Simulation summary

| formula | space group | theory | result |
|---|---|---|---|
| Ba3La2Y2O9 | R3 | PBEsol | harmonic mean of the directional hole effective masses 1.289 m_0; G_VRH 40.54 GPa; Young's modulus (Voigt–Reuss–Hill average) 107.2 GPa; second-order elastic constant C11 159.8 GPa; second-order elastic constant C12 82.05 GPa; second-order elastic constant C13 58.83 GPa |
| Cu2ZnCdV2O8 | No. 12 | r2SCAN | harmonic mean of the directional hole effective masses 1.749 m_0; highest Γ-point phonon frequency of the simulation cell 841.7 cm-1; mixing enthalpy with respect to Cmcm CuCdVO4 and Cmcm CuZnVO4 0.419 meV/atom |
| Cs3RbSb2F10 | No. 38 | PBEsol | one-third of the trace of the high-frequency dielectric tensor 2.503; mean long-wavelength refractive index 1.582 |
| Ga4NSb2As | No. 121 | HSE06 | V/N 22.0 Å3/atom |